Calculated properties

ωB97M-V//PBE0-D3(BJ) gives the gas-phase reaction [ZnHMe]2 → 2 ZnHMe (remark: not checked against measurements) a Gibbs free energy of reaction at 298 K and 1 bar of -3 kJ mol⁻¹, a Gibbs free energy of reaction at 500 K and 1 bar of -31 kJ mol⁻¹ and a Gibbs free energy of reaction at 700 K and 1 bar of -59 kJ mol⁻¹.